Calculated properties

| Formula | Functional | Remark | Interatomic distance R(Rh-Si) of the newly created bond in the first product [Å] | Mayer bond order (MBO) of the newly formed Rh–Si bond in the first product | Hirshfeld atomic charge of rhodium in product 1 [e] |
|---|---|---|---|---|---|
| the gas-phase silylation Rh(CH2CHCHCH2)Cp + SiH4 → Rh(CH2CHCHCH2)(SiH3) + CpH | ωB97X-D3(BJ) | an atom bridges the metal and another atom in the product | 2.18 | 1.07 | 0.07 |